compound; symmetry; system; experiment; method; remark; computed energy gap [eV]
rock-salt ZnS; Fm-3m; -; ZnS (phase not stated): band gap = 3.67 eV; SCAN; doubtful: the gap is so narrow that the bands may be crossed or inverted; 0.1
monoclinic PdV₅; C2/m; (001) biaxial strain, ε = -1.5%; -; r2SCAN; -; 0.0
trigonal BiSeBr; P3m1; -; BiSeBr (Pnma): optical gap = 1.54 eV (light polarised E perpendicular to c); r2SCAN+D3(BJ); -; 1.6
BaLuTe2Cl; P4/mmm; -; -; TASK; -; 2.0
tetragonal AlAg₂O₄; I4₁/a; fixed Ag₂InO₄ cell; -; PBEsol; -; 0.0
hexagonal AgCuBa₂Sb₂; P6̄m2; under uniaxial strain of -1% in the [112̄0] direction; -; B3PW91; -; 0.8
orthorhombic HgPbSe₂; Amm2; P = 4 GPa; -; rev-vdW-DF2; -; 0.0
cubic ZnKCl₃; Pm3̄m; -; -; HSE03; -; 2.9
tetragonal In₂AuTi₃; P4/mmm; -; -; r2SCAN+SOC; -; 0.0
orthorhombic Al₃Ni; Pmmm; (010) in-plane biaxial strain of -2.4%, no out-of-plane cell relaxation; unstrained Al3Ni (Pnma): band gap = 0 eV (metallic, no gap); PBEsol; -; 0.0
cubic AlLu₃O; Pm3̄m; -; -; HSE06; -; 0.0
monoclinic Sb₆S₂Te₇; C2/m; -; -; HSE06+D3(BJ); -; 0.2
monoclinic Ag₃NaFr₄S₄; C2/m; P = 2 GPa; -; HSE06; -; 2.7
HfSiO4; F-43m; +1.2% uniaxial strain along [110]; unstrained HfSiO4 (amorphous): band gap = 6.0 eV; evGW0@r2SCAN; -; 7.4
trigonal ZnMgSrF₆; P312; (0001) in-plane biaxial strain of +1%, no out-of-plane cell relaxation; -; vdW-DF; -; 5.8
monoclinic PtSn₂TaS₈; P2/m; (001) biaxial strain, ε = +1%; -; SCAN+rVV10; -; 0.0